Task: estimate the r²SCAN result for RuAl (CsCl prototype), Σ3 (111)[1-10] symmetric tilt grain boundary, Mn on Ru site (most favorable segregation site, 1 solute per 0.62 nm²).
Answer: minimum Mn-Ru distance from the solute 2.33 angstrom, minimum Mn-Al distance from the solute 2.54 angstrom, net Bader charge of the Mn solute 0.04 e, atomic magnetic moment of the Mn solute, Hirshfeld partitioning 3.07 Bohr magnetons and manganese solute atomic volume from Voronoi analysis 13.6 Å³